Q: What does r²SCAN give for Sr,W-codoped polar orthorhombic HfO2 (Pca2₁) with 3.12% Sr and 3.12% W on the cation sites (fully relaxed, one Hf30SrWO64 special quasirandom structure (SQS), single-domain, x_1 along the long axis and x_3 along P, with P referenced to fluorite) (remark: not checked against measurements)?
A: The piezoelectric strain coefficient d33 is -1.8 pm/V, the piezoelectric strain coefficient d31 is -6.6 pm/V, the piezoelectric strain coefficient d32 is -1.4 pm/V, the piezoelectric strain coefficient d15 is -4.4 pm/V, the piezoelectric strain coefficient d24 is 7.0 pm/V and the thin-film piezoelectric coefficient d33,f along c, substrate-clamped is -3.82 pm/V.

Q: What does LC-ωPBE-D3(BJ)/SMD//B3LYP-D4 with no outer waters give for the aqueous complexation of the [Cd(C2H3O2)(H2O)6]⁺ cation by the C2H3O2⁻ anion to produce [Cd(C2H3O2)2(H2O)3] + 3 H2O (ligand, in any protonation state: acetate) (remark: the same calculation in ωB97M-V/SMD missed its lab check; the method's mean absolute error on like measurements is 10.4 log units)?
A: The log K for binding at 25 °C is 10.5.

Task: estimate the B3LYP-D4/C-PCM with 12 explicit outer waters result for [Cu(C9H6NO)(H2O)3]⁺ dissolved in water (square pyramidal, doublet, ligand bound by 1 phenolic O and 1 ring N; ligand, in any protonation state: 8-hydroxyquinolinate).
Answer: mean Cu–O(phenolic) bond length 1.995 Å, mean coordination bond length ⟨Cu–N(ring)⟩ 1.995 Å, average Cu–O_w bond distance 2.164 Å, number of hydrogen bonds donated to outer-sphere water molecules 6 and H-bond count with outer waters (solute as acceptor) 4

Task: estimate the RPBE ΔSCF on r2SCAN+rVV10 geometries result for a C atom (in C12H9Co2O6; bonded to 2 C, and to 2 Pt of the surface) of reacted dicobalt hexacarbonyl tert-butylacetylene (split into C12H9Co2O6 (on Pt) and H (on Pt)) on bare (111)-oriented platinum surface (0.94 nm⁻² coverage) (remark: not checked against measurements; other products may be lower).
Answer: core-level C 1s binding-energy shift (relative to C bonded to 2 C and 2 Co in gaseous CCTBA, after adding the adsorbate-free surface's work function) -0.76 eV

Q: What does HSE06 ΔSCF on r2SCAN geometries give for an O atom (neighbours Zn at 1.93 Å (which has 4 O), Zn at 2.01 Å (5 O), In at 2.11 Å (6 O), Zn at 2.23 Å (4 O); 3.99 Å from the defect) at interstitial H (charge -1; as H on metal; nearest metals Zn at 1.5 Å, Zn at 1.8 Å, Zn at 2.1 Å, Zn at 2.7 Å and Zn at 3.1 Å) in indium zinc oxide (amorphous, 1 In per 3 Zn) (remark: not checked against measurements; a learned potential made the glass; usually not the lowest form at this charge; without the cell's charged background, about 0.2 eV higher per unit of positive charge)?
A: The ΔE_B(O 1s) with respect to the pristine-film O average is -0.28 eV.

Task: estimate the HSEsol result for Nb on Sn's site next to Zn on Sn's site in rutile SnO2 (space group P42/mnm) (in its lowest form at each charge) (remark: not checked against measurements).
Answer: defect relaxation volume for q = 0 -0.1 Å3

Q: What does HSE06+rVV10 on r2SCAN+rVV10 geometries give for Re single atom on defective free-standing 1H-MoTe2 monolayer with one missing Mo atom (adsorption configuration, supercell of 62 atoms excluding the adatom)?
A: The HOMO level, with the atom-side vacuum level as zero is -5.09 eV and the E_LUMO vs. vacuum level on the side with the atom is -4.33 eV.

Task: estimate the HSE06 ΔSCF result for an O atom (bonded to 3 Al at 1.80 to 1.81 Å; 2.7 Å from the defect's centre; 0.5 Å into the amorphous Al2O3 from the interface) at interstitial H (charge -1; 1.4 Å into the amorphous SiO2 from the interface) in a stack of bilayer of a-Al2O3 on top of a-SiO2 (remark: atoms' shifts narrowly missed their lab check; one small model of the interface).
Answer: O 1s core-level shift relative to the same atom in the defect-free structure -1.04 eV

Q: What does HSE06-D3(BJ)//r2SCAN+rVV10 give for the reaction CH3* + H* → CH4(g) (recombinative desorption) at two neighbouring top atoms (C-CH3 and C-H) on otherwise H-covered diamond(111) (in-plane supercell area of 0.88 nm²) (remark: r2SCAN+rVV10 missed its lab check on barriers; a spin crossing wasn't calculated)?
A: The E_a is 3.89 eV.

Task: estimate the PBEsol on HSE06 geometries result for the iron–magnesium complex (Fe_Ga–Mg_Ga) in β-Ga2O3 (space group C2/m) (charge 0, spin 2, on the Ga site with 6 O at a mean 2.00 Å and the Ga site with 6 O at a mean 2.00 Å, about C1 symmetry, nucleus: Fe with 6 O at 1.79 to 2.10 Å, part of the defect and with the most spin).
Answer: atomic spin population (Voronoi partitioning) 3.193 electrons

Q: What does ωB97X-D3(BJ) give for the gas-phase ligand exchange ZrF4 + GeH4 → ZrHF3 + GeH3F?
A: The molar reaction entropy Δ_rS at T = 298 K and p = 1 bar is 25.0 J/(mol K) and the change in zero-point energy on reaction is -0.9 kJ/mol.

Q: What does r²SCAN give for a Zn atom (bonded to 4 O; 3.73 Å from the defect) at an O vacancy holding one H (charge -1; as H on metal; the missing O was bonded to 1 In, 1 Ga and 2 Zn; nearest metals Ga at 1.9 Å, Zn at 2.1 Å, In at 2.4 Å, Zn at 2.6 Å and In at 3.3 Å) in amorphous In-Ga-Zn oxide (In:Ga:Zn = 1:1:4) (remark: not checked against measurements; a learned potential made the glass; it may ionize in a larger cell; metals trap two of the electrons, and in HSE06 such forms are almost never as stable as charge +1; without the cell's charged background, about 0.2 eV higher per unit of positive charge; with the core hole its sign may differ)?
A: The initial-state chemical shift of the Zn 1s binding energy from its mean in the defect-free film is 0.01 eV and the Zn 1s binding energy shift in the initial-state approximation, relative to the same atom without the defect is -0.01 eV.

Q: What does r2SCAN+rVV10 give for a surface In atom (bonded to 5 O, and to O of the adsorbate; 1.4 Å below the adsorbate-free surface's top heavy atom; one of 2 alike) beside reacted HCOOH (split into CHO2 (on In) and H (on O)) on hydroxylated bixbyite In2O3(111), with 3.4 bridging OH per nm² (coverage 0.56 per nm²) (remark: other products may be lower)?
A: The minimum bond distance r_min(In–O) is 2.12 Å, the d_max(In–O) is 2.27 Å and the length of the In-O bond to the adsorbed species is 2.29 Å.

Task: estimate the harmonic transition-state theory on RPBE//rev-vdW-DF2 result for the reaction AlCl2* → AlCl* + Cl* on Al/Ru-terminated RuAl(110).
Answer: log10 k_f(200 °C) in s⁻¹ 10.6, log10 k_f(300 °C) in s⁻¹ 10.9, log10 k_f(400 °C) in s⁻¹ 11.1 and log10 of the reverse reaction rate per site in s⁻¹ at unit coverages and 300 °C 10.6

Q: What does r²SCAN give for an O atom (bonded to 1 In, 1 Ga and 2 Zn; 3.10 Å from the defect) at interstitial H (charge +1; as a hydroxyl; nearest metals Ga at 2.2 Å, Ga at 2.4 Å, Zn at 2.5 Å, In at 3.0 Å and In at 3.0 Å) in amorphous InGaZnO_x (In/Ga/Zn molar ratio 3/2/1) (remark: not checked against measurements; a learned potential made the glass; without the cell's charged background, about 0.2 eV higher per unit of positive charge; with the core hole its sign may differ)?
A: The initial-state chemical shift of the O 1s binding energy from its mean in the defect-free film is 0.58 eV and the O 1s binding energy shift in the initial-state approximation, relative to the same atom without the defect is 0.04 eV.

Task: estimate the r²SCAN result for AlAs (space group F-43m) (under (110)[001] shear, all other stress components relaxed).
Answer: shear-induced dilatation at 1.4% shear strain 0.0 %, shear-induced dilatation at 3.5% shear strain 0.0 %, shear-induced dilatation at 7% shear strain 0.0 %, shear-induced dilatation at 10.5% shear strain 0.0 %, shear-induced dilatation at 14% shear strain 0.0 % and shear-induced dilatation at 17.5% shear strain 0.1 %